Computed values

Crystal  Space group  Case  Functional  Static dielectric constant
Cd2GeSiO6  R3, no. 146  uniaxial [0001] strain of +2.4%  r2SCAN  12.9
Al2SeS  P-6m2, no. 187  -  PBE+D3(BJ)  8.2